First-principles data

non-crystalline In–Ga–Zn oxide with [In]:[Ga]:[Zn] = 3:1:1, O vacancy (charge +1; the missing O was bonded to 2 In and 2 Zn; nearest metals Zn at 1.7 Å, In at 2.1 Å, Zn at 2.3 Å, In at 2.4 Å and In at 3.8 Å) by LAK on r2SCAN geometries (remark: not checked against measurements; a learned potential made the glass; it may ionize in a larger cell; this form is never the stable one in HSE06) → rms EPR linewidth ΔB_rms (whole pattern, In, Ga and H hyperfine structure) 253.1 mT, standard deviation of the full EPR spectrum due to In, Ga and H hyperfine splittings excluding the largest-contributing nucleus 15.1 mT, effective fraction of the ~170-atom cell over which the spin is delocalised (participation ratio) 0.053
non-crystalline In–Ga–Zn oxide with [In]:[Ga]:[Zn] = 4:2:3, interstitial H (charge 0; with a neutral H atom or a hole on O) by HSE06 on r2SCAN geometries (remark: not checked against measurements; a learned potential made the glass; such forms are almost never the stable ones; most sites ionize in HSE06) → standard deviation of the full EPR spectrum due to In, Ga and H hyperfine coupling, averaged over 4 sites 21.9 mT, minimum standard deviation of the full EPR spectrum due to In, Ga and H hyperfine coupling among 4 sites 19.6 mT, largest overall EPR linewidth (standard deviation) from In, Ga and H hyperfine interactions across 4 sites 26.0 mT, 1σ spread over 4 sites in the rms width of the full EPR spectrum due to In, Ga and H hyperfine splittings 2.9 mT